Ba2Cu3InGe4 in P-4m2 was studied in r²SCAN, where its elastic constant (C11) equals 109 GPa, its elastic constant (C12) equals 40.4 GPa, its elastic constant (C13) equals 50.4 GPa, its elastic constant (C33) equals 96.4 GPa, its elastic constant (C44) equals 51.6 GPa and its elastic constant (C66) equals 35.1 GPa.
Cu₃AuS₂ in R3̄m was studied in r²SCAN, where its elastic constant (C11) equals 75.6 GPa, its elastic constant (C12) equals 69.4 GPa, its elastic constant (C13) equals 74.3 GPa, its elastic constant (C33) equals 76.1 GPa, its elastic constant (C44) equals 2.8 GPa and its elastic constant (C14) equals -0.6 GPa.